Computed values

SG4 gives bromellite (beryllium oxide) (uniaxial strain ∥ [1-100]: +1%) a static ε_r of 7. In the lab, unstrained BeO (P63mc) shows a static permittivity of 6.6 (at 10 GHz).